DFT results

| Crystal | Symmetry | Theory | Electron mean free path at 300 K [nm] |
|---|---|---|---|
| BaNi2Si | P6_3/mmc, hexagonal | phonons alone in PBEsol, at 300 K | 4.7 |
| Li2CuAl | F-43m | phonons alone in PBEsol, at 300 K | 13.6 |
| SrRhGe | P4/nmm, tetragonal | phonons alone in PBEsol, at 300 K | 6.6 |
| MgNiGe | P4/nmm, tetragonal | phonons alone in PBEsol, at 300 K | 6.5 |
| copper(II) sulfide | Cm, monoclinic | phonons alone in PBEsol, at 300 K | 8.5 |
| LiYSbAs | P4/nmm, tetragonal | phonons alone in PBEsol, at 300 K | 22.2 |
| Cr2CN | P-6m2, hexagonal | phonons alone in PBEsol, at 300 K | 12.4 |
| LaCuAl3 | I4mm, tetragonal | phonons alone in PBEsol, at 300 K | 16.6 |